formula  space group  system  functional  result
antiperovskite La3InO  Pm-3m  -  MS-PBEl  electronic DOS in a window of about ±0.2 eV centered on the Fermi energy 0.576 states/eV per atom
InMg  P4/mmm  -  PBEsol+SOC  electronic DOS in a window of about ±0.2 eV centered on the Fermi energy 0.398 states/eV per atom
Ag$_4$SnSb  P4/mmm, #123  (110) biaxial strain, ε = +1%  r²SCAN  electronic DOS in a window of about ±0.2 eV centered on the Fermi energy 0.336 states/eV per atom; strain energy E$_s$ 1.142 meV atom⁻¹; mean in-plane stress σ$_∥$ (positive = tensile) 0.822 GPa
Hf3Se  Cmcm  on the lattice of Ti3Se  LDA  electronic DOS in a window of about ±0.2 eV centered on the Fermi energy 0.424 states/eV per atom